beta-trisilicon tetranitride (space group P6₃/m), substitutional As on the N site, charge -1, spin 1/2, on the N site with 3 Si at a mean 1.74 Å, about C1 symmetry, nucleus: N with 3 Si at 1.70 to 1.77 Å, 1.77 Å from the atom with the most spin / r2SCAN on HSE06 geometries (remark: this charge is never the stable one; in a test radical the isotropic part was over 25% off the all-electron value) / isotropic ¹⁴N hyperfine coupling a 50.4 MHz / axial ¹⁴N hyperfine coupling b (A∥ = a + 2b) 1.73 MHz
wurtzite GaN (space group P63mc), interstitial N, charge 0, spin 1/2, about Cs symmetry, nucleus: N with 4 Ga at 1.92 to 1.97 Å, 3.77 Å from the atom with the most spin, mean of 2 alike / r2SCAN on HSE06 geometries (remark: in a test radical the isotropic part was over 25% off the all-electron value) / isotropic ¹⁴N hyperfine coupling a 5.86 MHz / axial ¹⁴N hyperfine coupling b (A∥ = a + 2b) 1.46 MHz
aluminium nitride (AlN), N antisite on the Al site, charge -1, spin 1/2, about Cs symmetry, nucleus: N with 1 N at 1.45 Å and 3 Al at 1.92 to 2.06 Å, 1.45 Å from the atom with the most spin, mean of 2 alike / DD-PBE0 on HSE06 geometries / isotropic ¹⁴N hyperfine coupling a 1.22 MHz / axial ¹⁴N hyperfine coupling b (A∥ = a + 2b) 5.96 MHz / quadrupole coupling eQVzz/h of ¹⁴N 4.53 MHz / net spin on the atom (in its Voronoi cell) 0.105 electrons